Formula, Case, Method, Remark, ¹⁷O quadrupole coupling constant (C_Q) [MHz], Electric-field-gradient (EFG) asymmetry η
low-density amorphous InGaZnO4 (5.53 g/cm³), "O atom (bonded to 2 In and 2 Ga at 1.86 to 2.39 Å), defect-free, melt-quenched sample 6", DFT (r2SCAN), such values missed their lab check; a learned potential made the glass, -3.30, 0.34